compound	case	functional	magnetic moment within the Zn's atomic spheres (at 125.52 fs) [μB]	magnetic moment within the Zn's atomic spheres (at 180.72 fs) [μB]
bare zinc-blende ZnS(110)	recoil ejection of Zn from the surface, individual trajectory of zinc recoiling perpendicularly outward from 0.56 Å below the slab's highest atom, initial kinetic energy 7.413 eV, 3 Zn–S bonds to the surface, 0 K, 1.22 nm² cell	r²SCAN molecular dynamics	0.28	0.05